DFT results

crystal	symmetry	case	theory	remark	result	experiment
zinc-blende SiGe	F-43m	Ni on Si's site, an ordered alloy, net spin 2 μB at charge 0 and 1 μB at charge -1	HSE06	the same atoms are lower as another defect; the spin is unsure	ΔQ in the one-dimensional configuration coordinate diagram (0/-1) 3.10 amu^½ Å; largest single-atom relaxation between charge states 0 and -1 0.22 Å	-
gaseous GeMe2(NMe2)	-	name: (dimethylamido)dimethylgermanium	ωB97M-V without VV10//ωB97X-D3(BJ)	not checked against measurements	mean static electronic polarizability ⟨α⟩ 15.1 Å3	-
beta-Si3N4	P63/m	Os on Si's site, net spin 2 μB at charge -4 and 1 μB at charge -5, in a metastable form at charge -4	r²SCAN	one charge is never the lowest (negative U); an unsure charge correction; such energies were too low in their lab check	vertical emission energy for radiative electron capture at charge state -4 0.76 eV; optical ionization energy (vertical) for electron detrapping from charge -5 2.12 eV; classical (Franck-Condon) emission energy for radiative hole capture at charge -5 2.87 eV; vertical hole photoionization energy of the defect in charge state -4 4.23 eV	-
monoclinic HfO2	P21/c	N on O's site, in its lowest form at each charge	r²SCAN	the supercell may bias an open shell's anisotropy; not checked against measurements	rate of change of the formation energy with equibiaxial tensile strain in (001), charge +2, Fermi level at the top of the valence band -31 meV/%; formation energy change per unit tensile strain under [100] uniaxial stress, q = +2, EF at the valence band maximum 15 meV/%	-
single Mo adatom on the W(110) surface whose outermost layer is one-quarter Ge	-	-	transition-state theory on PBEsol with r²SCAN+rVV10's prefactor	not checked against measurements; the adatom is metastable, as it's lower once it enters or rearranges the surface; the added element's arrangement is assumed; the prefactor is assumed, and may be tenfold off	exchange rate per path with a surface atom at 25 °C 1.4e+07 s⁻¹; exchange rate per path with a surface atom at 100 °C 1.5e+08 s⁻¹; exchange rate per path with a surface atom at 250 °C 2.2e+09 s⁻¹; exchange rate per path with a surface atom at 400 °C 1e+10 s⁻¹	-
wurtzite GaN with Sc on 8.33% of the cation sites	-	(0001) film at -2% biaxial strain, one quasi-random Ga44Sc4N48 cell	r²SCAN	not checked against measurements	√(C33^D/ρ) 8.15 km/s	-
alpha-quartz SiO2	P3221	Se on O's site, in its lowest form at each charge	DD-r²SCAN	the supercell may bias an open shell's anisotropy; not checked against measurements	rate of change of the formation energy with equibiaxial tensile strain in (001), charge +1, Fermi level at the top of the valence band -86 meV/%; strain sensitivity of the defect formation energy under [100] uniaxial tensile stress, signed minimum over orientations (q = +1, Fermi level at VBM) -74 meV/%; max ∂E_form/∂ε for [100] uniaxial stress, tension positive, maximum taken over orientations, charge state q = +1, εF = VBM -17 meV/%	-
clean AlN(101̄0) slab	-	C atom (in CH3Ga; bonded to 3 H and Ga) of reacted GaMe3 (split into CH3Ga (on Al and N) and 2 × CH3 (on Al)), coverage 1.08 per nm²	r²SCAN on r²SCAN+rVV10 geometries	other products may be lower	Bader effective charge of carbon in the ground state -0.37 e; Bader charge on core-ionised C, counting the hole's positive charge -1.23 e; Bader electron gain ΔN of the adsorbate in response to core ionization (overestimates the transferred charge) 0.31	-
tetragonal (P42/nmc) phase of ZrO₂ doped with Al on 6.25% of cation sites, with 1.56% of the O sites vacant for charge compensation	-	clamped to the polar phase's (111) plane at +1% biaxial strain, in its own lowest orientation, one quasi-random Zr30Al2O63 cell	PBEsol	not checked against measurements	shortest lattice parameter of the pseudocubic cell 5.068 Å; median of the three pseudocubic lattice parameters 5.070 Å; largest of the three pseudocubic cell lengths 5.198 Å	-
Ni₂Si (dinickel silicide)	Pnma	(011) facet, outer planes as cut: Ni2/Ni2/Ni2/Ni2 at depths of 0.0/0.9/1.2/2.0 Å, axes: 5.0 × 3.7 × 7.0 Å	r²SCAN+rVV10//rev-vdW-DF2	not checked against measurements	work function Φ 4.33 eV	Ni2Si (Pnma): work function 4.9 eV
dissociative electron ionization of gaseous Rh(allyl) to Rh⁺, an allyl radical and 2 electrons	-	-	CCSD(T)//ωB97X-D3(BJ)	not checked against measurements; a large triples correction; an atom's spin-orbit lowering may be too small	0 K thermochemical limit for the reaction 10.71 eV	-
gas-phase reaction SiMe3(NMe2) + HF → SiMe3F + HNMe2	-	-	ωB97M(2)//PBE0-D3(BJ)	not checked against measurements; the barrier from the reactants' complex may be much higher	single-step enthalpy barrier at 298 K from separated reactants 11.2 kJ mol⁻¹	-